formula  system  theory  remark  nuclear quadrupole coupling constant C_Q of ⁷¹Ga [MHz]
amorphous Ga-Zn-O with Ga:Zn = 1:5  Ga atom (bonded to 4 O; 3.69 Å from the defect) at interstitial H (charge -1; as H on metal; nearest metals Zn at 1.6 Å, Zn at 1.7 Å, Zn at 2.2 Å, Zn at 2.8 Å and Zn at 3.2 Å)  HSE06 on r²SCAN geometries  such values missed their lab check; a learned potential made the glass; usually not the lowest form at this charge; includes a lasting rearrangement of the glass  18.4